Computed values

orthorhombic ordered Sn0.25Si0.75O2 (No. 44) by DFT-PBEsol -> hole mass (harmonic mean over directions) 1.341 m_e, energy relative to the Cmmm order 5.408 meV/atom
orthorhombic SiSe2, +0.75% biaxial strain in the (001) plane by r2SCAN+D3(BJ) -> hole mass (harmonic mean over directions) 1.351 m_e, energy relative to the unstrained cell 0.174 meV/atom, mean in-plane stress, positive in tension 0.188 GPa
tetragonal NiCs2O2 (No. 139), -2.4% biaxial strain in the (001) plane by DFT-PBEsol (remark: doubtful) -> hole mass (harmonic mean over directions) 1.839 m_e
Cd6Se5Te (Cm), -0.8% biaxial strain in the (100) plane by DFT-PBEsol -> hole mass (harmonic mean over directions) 0.203 m_e
scheelite HfGeO4 by DFT-PBE (remark: doubtful) -> hole mass (harmonic mean over directions) 1.446 m_e
PtPdSe2S2, sheet, +1.6% biaxial strain in its plane by AM05 -> hole mass (harmonic mean over directions) 1.744 m_e, energy relative to the unstrained cell 5.821 meV/atom, mean in-plane stress, positive in tension 2.137 N/m
rhombohedral Na3H6NbO7 (No. 146) by DFT-PBE (remark: doubtful) -> hole mass (harmonic mean over directions) 4.913 m_e
SrAl2TiO6 (P4/mmm) by DFT (LDA) -> hole mass (harmonic mean over directions) 0.621 m_e
cubic Ca3NSb (No. 221), on the lattice of Ca3NBi by DFT-PBEsol -> hole mass (harmonic mean over directions) 0.146 m_e, shear modulus (Hill average) 50.10 GPa, Young's modulus (Hill average) 115.9 GPa, elastic constant C11 123.0 GPa, elastic constant C12 23.04 GPa
tetragonal HgNa2I4 (No. 82), +2% biaxial strain in the (001) plane by DFT-PBE -> hole mass (harmonic mean over directions) 1.044 m_e
monoclinic MgNaBO3 (No. 15), -0.5% uniaxial strain along [100] by DFT-PBE -> hole mass (harmonic mean over directions) 1.617 m_e, energy relative to the unstrained cell 0.212 meV/atom, uniaxial stress, positive in tension -1.004 GPa
tetragonal Sn2PbSrO6 (No. 121) by RPBE -> hole mass (harmonic mean over directions) 1.562 m_e